Simulation summary

## KP2PtRb [Cmcm]
r²SCAN+rVV10 shifted to the HSE06 gap results
calculated absorption onset relative to the band gap: 0.07 eV
photon energy at which the direct absorption coefficient reaches 10 μm⁻¹: 1.78 eV
η_max of an ideal 0.5 μm thick solar cell (direct transitions only): 30.9 %

## C18H24N6O6S2 [P-1]
HSE06 hybrid DFT results
calculated minimum direct energy gap: 3.81 eV
calculated band gap with SOC: 3.81 eV

## Bi2NiPdO6 [P21/c]
r²SCAN+U results
average partial charge on bismuth by Bader partitioning: 1.98 e
average partial charge on nickel by Bader partitioning: 1.35 e
average partial charge on palladium by Bader partitioning: 1.43 e
average partial charge on oxygen by Bader partitioning: -1.12 e

## Sc2Au2Zn [P4/mbm]
r2SCAN meta-GGA results
average partial charge on scandium by Bader partitioning: 1.66 e
average partial charge on gold by Bader partitioning: -1.61 e
average partial charge on zinc by Bader partitioning: -0.10 e